1. bare TiN(100), reaction Si2Cl6 → SiCl3* + SiCl3* at a full inhibitor layer of aniline (bound by aniline → C6H6N* + ½ H2; 4.5 per nm²), 1.78 nm² cell: optB88-vdW//r²SCAN+rVV10 (remark: not checked against measurements; a product has no bond to the surface, and might desorb; other bonds change too; the inhibitors move aside, over an unknown barrier) reaction energy before product desorption, relative to the separated reactants 2.13 eV
2. amorphous Ta2O5 with 4.7 OH per nm², reaction [C2H5O]* + MoCl5 → Cl* + [C2H5O]MoCl4 at a full inhibitor layer of ethanol (bound by EtOH + OH* → C2H5O* + H2O; 4.7 per nm²), less one molecule per cell,, 1.27 nm² cell, gas at 10 Pa: transition-state theory on r²SCAN+rVV10 (remark: not checked against measurements; in the adsorbed product the ligand only bridges to the surface; one patch of a glass that a learned potential made; the separated products may be too high; the slab has a lower form; with estimated vibrations) Ea for desorption of the gaseous product (Arrhenius, 400 °C) 0.94 eV, log10 of the pre-exponential factor for product desorption in s⁻¹ at 400 °C 17.8, log10 of the desorption rate constant of the gaseous product in s⁻¹ at 400 °C 10.8
3. amorphous Si3N4 with 4.3 NH2 and 4.3 NH per nm², reaction Mo(CO)6 → Mo(CO)5* + CO at a full inhibitor layer of octylphosphonic acid (bound by OctPO3H2 + NH2* → PC8H18O3* + NH3; 4.3 per nm²), less one molecule per cell,, 1.16 nm² cell, gas at 10 Pa: transition-state theory on optB88-vdW//r²SCAN+rVV10 (remark: not checked against measurements; a structure isn't fully relaxed; from a constrained structure, not a true saddle; its edge-sharing tetrahedra may be unusually reactive; one patch of a glass that a learned potential made; the reference layer relaxed to a lower form; the slab has a lower form; with estimated vibrations) log10 of the forward rate constant from the adsorbed state (s⁻¹) at 250 °C -45.8
4. clean W(110) surface, reaction TaCl5 → TaCl4* + Cl* at a full inhibitor layer of aniline (bound by aniline → C6H6N* + ½ H2; 2.7 per nm²), less one molecule per cell,, 1.48 nm² periodic slab, gas held at 10 Pa: transition-state theory on rev-vdW-DF2//r²SCAN+rVV10 (remark: not checked against measurements; the product can fall back, so it assumes a further step that takes 1 s; with estimated vibrations) log10(r_net / s⁻¹) per site at 250 °C, competing reactions neglected -5.3, log10(r_net / s⁻¹) per site at 400 °C, competing reactions neglected -4.1, log10(r_net / s⁻¹) per site at 550 °C, competing reactions neglected -3.4